Simulation summary

Au6Al (space group R-3), at 5 GPa by PBEsol+SOC -> calculated band gap 0.00 eV
trigonal LaBiCu2O4 (space group P-3m1, #164) by GAM -> hole mass (harmonic mean over directions) 2.504 m_e, shear modulus (Hill average) 25.26 GPa, Young's modulus (Hill average) 69.28 GPa, elastic constant C11 132.0 GPa, elastic constant C12 55.49 GPa